Crystal, Space group, Theory, Computed minimum direct band gap [eV], Crystal density [g/cc], Energy above the convex hull of competing phases [meV/atom]
AgBS2, I-42d, r²SCANh, 3.13, 4.72, 46